DFT results

rVV10 run on ordered PtS₀.₆SeTe₀.₄ [P3m1, #156], pressure: 2 GPa finished: electronic density of states near the Fermi level (within about 0.4 eV) = 0.320 states/eV per atom